CCSD(T)//ωB97X-D3(BJ) predicts that the gas-phase dissociative ionization e⁻ + Zn(allyl) → Zn + allyl⁺ + 2 e⁻ (remark: not checked against measurements) has a thermochemical threshold at 0 K of 8.24 eV.
r²SCAN on r²SCAN+rVV10 geometries gives a surface Rh atom (bonded to 9 Rh, and to Cl of the adsorbate; 0.1 Å above the adsorbate-free surface's top heavy atom; one of 4 alike) beside intact adsorbed TaCl5 on adsorbate-free Rh(111) (adsorbed at an areal density of 1.01/nm²) a Bader effective charge of rhodium in the ground state of 0.05 e, a Bader charge on Rh in the core-hole state, including the charge of the hole of -0.07 e and a range (max − min) of Rh 3d5/2 shifts over like atoms in the initial-state approximation of 0.06 eV.
r²SCAN+rVV10 gives the reaction Si-H* + Mo(MeCp)(CO)2(NO) → Si-Mo(CO)2(NO)* + MeCpH (Mo(MeCp)(CO)2(NO) = dicarbonyl(methylcyclopentadienyl)(nitrosyl)molybdenum) on Si(100)-(2×1), with one H on each dimer atom (1.18 nm² cell) a final-state (FS) bond length of the new Mo–Si bond of 2.59 angstrom.
RPBE//rev-vdW-DF2 gives CH3C(O)NCH* + O* → CH3C(O)NC* + OH* on Cu(111) (remark: not checked against measurements) an energy of reaction with all species adsorbed separately of -0.70 eV.
DFT (r2SCAN) predicts that the asymmetric (0 0 -1)/(0 2 -3) interface between FeB-type TiSi grains misoriented by 42° has an area-normalized excess volume of 0.07 angstrom, a closest Si-Si approach of 2.30 angstrom, a closest Si-Ti approach of 2.40 angstrom and a closest Ti-Ti approach of 2.72 angstrom.
harmonic transition-state theory on RPBE//rev-vdW-DF2 predicts that the dissociation of adsorbed CCHCHCHC into adsorbed CCHCHCC and H on Mo(110) has a log₁₀ of the forward rate constant kf (s⁻¹) at 200 °C of 6.5, a log₁₀ of the forward rate constant kf (s⁻¹) at 300 °C of 7.6, a log₁₀ of the forward rate constant kf (s⁻¹) at 400 °C of 8.4 and a log₁₀(k_−1/s⁻¹), reverse step, per site with θ = 1 for each reacting adsorbate, T = 300 °C of 4.0.
transition-state theory with Eckart tunneling on PBE0-D3(BJ)//ωB97X-D3(BJ) predicts that the gas-phase protolysis Cu(iPr-amd) + CH3OH → Cu(CH3O) + HiPr-amd (HiPr-amd: N,N'-diisopropylacetamidine, iPr-amd: N,N'-diisopropylacetamidinate) (remark: the same calculation in ωB97M-V missed its lab check on rates; in ωB97M-V at 300 °C it's limited by the products' separation, so only an upper bound; overstated, as the saddle lies below the reactants; the pair may be trapped as a complex) has a log10(k∞/cm³ molecule⁻¹ s⁻¹) at 100 °C of -17.2, a log10(k∞/cm³ molecule⁻¹ s⁻¹) at 200 °C of -15.3, a log10(k∞/cm³ molecule⁻¹ s⁻¹) at 300 °C of -14.1 and a log10(k∞/cm³ molecule⁻¹ s⁻¹) at 400 °C of -13.2.
optB88-vdW//rev-vdW-DF2 gives orthorhombic WF6 (remark: not checked against measurements; has imaginary modes) a harmonic ΔG of formation from W(s) + F2(g) at 200 °C and 1 bar F2 of -2.524 eV per atom, a harmonic ΔG of formation from W(s) + F2(g) at 300 °C and 1 bar F2 of -2.462 eV per atom and a harmonic ΔG of formation from W(s) + F2(g) at 400 °C and 1 bar F2 of -2.402 eV per atom.
B3LYP-D4/C-PCM predicts that the second transition state in the aqueous cleavage of the Sn-O bond of Sn(OH)3-OSn(OH)2CH3 (a cluster model of a tin-oxo resist) by HCl (3 further explicit waters, etchant at 1 mol/L, its parts already together, a path on which the metal first binds the new group; at this point: Sn-O breaks) has a Sn–O(leaving group) distance of 3.040 angstrom and a magnitude of the imaginary wavenumber of 70 cm⁻¹.
HSE06-D3//r²SCAN+rVV10 predicts that NF3 adsorbed on Si0.5Ge0.5(100)-(2×1), with one H on each dimer atom (coverage 0.82 per nm², intact) (remark: not checked against measurements; one random arrangement of the alloy; at best metastable, as a reacted form is lower in r2SCAN+rVV10) has a binding energy to the surface (negative if bound) of -0.12 eV.
RPBE//r²SCAN+rVV10 gives the removal of one surface atom as InCl3(g) on initially bare amorphous InGaZnO4 surface at an adsorbed HCl coverage of 7.7 nm⁻² (A = 1.16 nm² per surface cell) (remark: not checked against measurements; a rebuilt layer, which a real surface needn't reach; an upper bound; one patch of a glass that a learned potential made) a removal energy of the most easily removed site found, with surface species providing any ligands of 0.82 eV.
r²SCAN+rVV10 gives the etch step (*N)2(*NH)TiF + H2O(g) → (*N)2TiF(OH)···*NH2 (H2O adding across the Ti-N back bond (to *NH); Ti in place of the reacting Si atom) on β-Si3N4(0001) surface with 6.0 NH2 groups and 6.0 NH groups per nm² (1.50 nm² slab model) (remark: charges from the smooth valence density) a QTAIM charge of the reacting Ti atom in the transition state of 2.19 e, a QTAIM charge of the reacting N atom in the transition state of -1.76 e, a QTAIM charge of the reacting O atom in the transition state of -1.30 e and a QTAIM charge of the reacting H atom in the transition state of 0.58 e.
RPBE//rev-vdW-DF2 predicts that SiClCH2CHCH2* dissociation to SiCH2CHCH2* + Cl* on the CoSi(100) surface exposing both Co and Si (remark: not checked against measurements) has an energy of reaction with all species adsorbed separately of 0.18 eV.
B2GP-PLYP-D3(BJ)//ωB97X-D3(BJ) predicts that the gas-phase dissociative ionization e⁻ + Al(acac) → Al⁺ + acac + 2 e⁻ (acac: acetylacetonato) (remark: not checked against measurements) has a thermochemical threshold at 0 K of 11.13 eV.
LAK on r²SCAN geometries predicts that an O atom (neighbours Zn at 1.94 Å (which has 4 O), Zn at 1.95 Å (4 O), Zn at 2.02 Å (4 O), In at 2.30 Å (4 O); 3.5 Å from the defect) at an O vacancy (charge +1; the missing O was bonded to 1 In and 3 Zn; nearest metals In at 2.2 Å, Zn at 2.4 Å, Zn at 2.5 Å, Zn at 2.6 Å and Zn at 3.3 Å) in amorphous oxide of In and Zn in the atomic ratio 1:2 (remark: not checked against measurements; a learned potential made the glass; the structure isn't a minimum in HSE06; it may ionize in a larger cell; this form is never the stable one in HSE06) has an A_iso(¹⁷O) of -66.8 MHz, a ¹⁷O hyperfine coupling Axx (smallest-magnitude principal value) of -55.0 MHz, an intermediate-magnitude ¹⁷O A-tensor principal component of -55.1 MHz and a principal value of A(¹⁷O) with the largest magnitude of -90.3 MHz.
DFT (r2SCAN) predicts that 3C-SiC (space group F-43m) doped with 3.0×10²¹ cm⁻³ In occupying 6.25% of the Si sites (periodic doping, neutral charge state, lattice vectors held at pristine r2SCAN values, -43m symmetry at the dopant) (remark: not checked against measurements; the moment in the relaxation may come from a coarse k-mesh) has a net magnetisation per impurity atom of 0.21 Bohr magnetons.
PBEsol on rescaled r²SCAN geometries predicts that a suspended 1.58 nm diameter [100]-oriented nanowire of PtAl in P213, No. 198 (longitudinal transport at 300 K, one 66-atom Al33Pt33 unit per period) (remark: not checked against measurements; the k-mesh may miscount a channel) has a ballistic conductance Gb of 4.92 G₀, a ballistic conductance per unit cross-sectional area of 0.195 ×10¹⁵ S/m², a ballistic conductance per unit area relative to bulk of 0.935 and a conductivity normalised by its bulk value at the same constant τ of 0.502.
transition-state theory on ωB97M-V//r²SCAN+rVV10 gives the reaction O-H* + Hf(NMe2)4 → O-Hf(NMe2)3* + HNMe2 (Hf(NMe2)4 = tetrakis(dimethylamido)hafnium) at a full inhibitor layer of 3-hexyne (bound by hexyne + H* → C6H11*; 2.5 per nm²), less one molecule per cell, on amorphous HfO2 film surface with an areal OH density of 6.7/nm² (1.19 nm² surface unit cell, gas-phase pressure of 10 Pa) (remark: not checked against measurements; one patch of a glass that a learned potential made; with estimated vibrations) an Arrhenius activation energy of the surface reaction starting from the adsorbed state at 250 °C of 0.19 eV, a log k (base 10, k in s⁻¹) for the surface reaction from the adsorbed state at 250 °C of 6.2, a log10 kr (reverse reaction, kr in s⁻¹) at 250 °C of 3.7 and a log10 of the reaction probability per impingement at T = 250 °C of -2.5.
ωB97X-D3(BJ) gives gaseous MoO2I a total dipole moment of 2.28 D.
RPBE//r²SCAN+rVV10 predicts that the reaction Mg* + 2 HCl(g) + 2 PMe3(g) → Mg vacancy holding 2 H + MgCl2(PMe3)2(g) at a top Mg atom (originally bonded to 5 O) on bare MgO(100) surface (A = 1.41 nm² per surface cell) (remark: not checked against measurements) has a net reaction energy per atom removed of -0.68 eV.
PBE0-D3(BJ) gives the gas-phase reaction CH3CH(CH3)CH(CH3)CH3 → CH3C(CH3)C(CH3)CH3 + H2 (remark: not checked against measurements) an enthalpy change for the reaction at 298 K of 119.9 kJ mol⁻¹ and a reaction entropy at 298 K and 1 bar of 131 J/(mol K).
B2GP-PLYP-D3(BJ)//ωB97X-D3(BJ) gives the gas-phase dissociative ionization e⁻ + HfMeF → HfF + CH3⁺ + 2 e⁻ (remark: not checked against measurements; the spin-orbit correction may lower a closed shell slightly too much) a thermochemical threshold at 0 K of 12.68 eV.
binary-encounter-Bethe (BEB) theory on Hartree-Fock orbitals with an ωB97M-V threshold predicts that gaseous GeH3(SiH3) (name: (silyl)germane) (remark: not checked against measurements) has an electron-impact ionisation rate coefficient for Maxwellian electrons at kT = 2 eV of 2.2e-16 m³/s, an electron-impact ionisation rate coefficient for Maxwellian electrons at kT = 3 eV of 2e-15 m³/s, an electron-impact ionisation rate coefficient for Maxwellian electrons at kT = 5 eV of 1.4e-14 m³/s and an electron-impact ionisation rate coefficient for Maxwellian electrons at kT = 10 eV of 7.1e-14 m³/s.
rev-vdW-DF2 predicts that substitutional Mg at a top-layer Al site of the Al-terminated γ-TiAl(110) surface (indexed on the four-atom unit cell) (remark: this method missed its lab check on pure metals) has a substitution energy E_sub (Mg on the Al site, elemental solid reference states) of 0.20 eV and a solute segregation energy (zero at the corresponding site 5.5 Å deep, negative where this site is more stable) of -1.16 eV.
LAK + Landauer transport gives the Σ5 (430)/(100)[001] asymmetric tilt grain boundary in fcc Ir (remark: the same calculation in r2SCAN missed its lab check) a resistance-area product of 0.783 fΩ m², an electron reflection coefficient R (mean), (430) side incidence of 61.1 %, an electron reflection coefficient R (mean), (100) side incidence of 60.9 % and a Landauer conductance per unit area of 0.7788 ×10¹⁵ S/m².
CCSD(T)//ωB97X-D3(BJ) gives the gas-phase ion-pair formation e⁻ + iPrOH → OiPr⁺ (rearranged) + H⁻ + e⁻ (parent molecule: isopropanol) (remark: not checked against measurements) a thermochemical threshold at 0 K of 9.44 eV.
a collision-limit estimate on CCSD(T)//PBE0-D3(BJ) gives the gas-phase reaction GeCl → Ge + Cl (remark: not checked against measurements) a log10 of an upper bound on the high-pressure rate constant in s⁻¹ at 200 °C of -27.2, a log10 of an upper bound on the high-pressure rate constant in s⁻¹ at 300 °C of -19.9 and a log10 of an upper bound on the high-pressure rate constant in s⁻¹ at 400 °C of -14.7.
hybrid DFT (HSE06) predicts that a nickel atom occupying a germanium lattice site in tetragonal GeO2 (lowest-energy structure taken separately for each charge) (remark: the supercell may bias an open shell's anisotropy; not checked against measurements) has a ΔE_form at ε_vol = -1.5% (hydrostatic), q = -2, EF at VBM of 156 meV, a ΔE_form at ε_vol = +1.5% (hydrostatic), q = -2, EF at VBM of -154 meV, a change in defect formation energy at -2% biaxial strain in the (001) plane for charge state -2, with the Fermi level at the VBM of 283 meV, a change in defect formation energy at +2% biaxial strain in the (001) plane for charge state -2, with the Fermi level at the VBM of -228 meV, a ΔEf (q = -2, EF = E_VBM) at -1% strain under uniaxial stress along [100] of 47 meV and a ΔEf (q = -2, EF = E_VBM) at +1% strain under uniaxial stress along [100] of -25 meV.
scalar-relativistic ωB97M-V gives the isolated neutral Ar–Se diatomic system (lowest electronic state found, classical scattering, repulsive part of the potential, vs. center-of-mass energy) (remark: not checked against measurements) a transport cross section at 100 eV of 3.93 Å², a transport cross section at 300 eV of 2.31 Å², a transport cross section at 1000 eV of 1.11 Å² and a transport cross section at 3000 eV of 0.539 Å².
r²SCAN+rVV10 predicts that perovskite-type SrTiO3 co-doped on the Ti sublattice with 1 Y and 1 Nb per 8 formula units (most favorable arrangement found, cell and ions relaxed, space group P1, referred to pseudo-cubic axes a ≤ b ≤ c) (remark: not checked against measurements; omits the quantum motion that keeps real SrTiO3 non-polar; includes local shifts around the defects) has an average polar displacement of Ti along a of 0.122 angstrom, a polar displacement parallel to b averaged over titanium sites of 0.083 angstrom and a mean polar off-centring of titanium along the c axis of 0.091 angstrom.
DFT (PBEsol) gives Ni_4/W2N(001), tetragonal β-Mo2N prototype, unterminated (lowest-energy 3D or upright configuration) (remark: the surface is metastable, as it has a lower form) a minimum Ni–Ni distance within the cluster of 2.25 angstrom, a nearest-neighbor distance to a surface N atom of 1.86 angstrom, a total Bader charge of the cluster of -0.40 e, a cluster-projected net spin moment, Hirshfeld scheme of 0.6 Bohr magnetons and an adhesion energy of the cluster to the support, without cluster relaxation energy (positive = attractive) of 9.79 eV.
ωB97X-D3(BJ) predicts that gaseous InMeI2 (name: diiodo(methyl)indium) has a Hirshfeld atomic charge of In of 0.50 e, a net Hirshfeld charge on the Me ligand of -0.12 e and a net charge on each I atom from Hirshfeld population analysis of -0.19 e.